DFT results

| crystal | method | height of the tin atom over the uppermost atoms of the pristine surface [Å] | Sn off-centering distance [Å] | nearest Sn–Ti separation [Å] | net Bader charge of Sn [e] | maximum host-atom displacement [Å] |
|---|---|---|---|---|---|---|
| single Sn-for-Si substitution in the surface plane of Ti5Si3(0001) with mixed Si/Ti termination | rev-vdW-DF2 | 0.60 | 0.60 | 2.75 | -1.02 | 0.25 |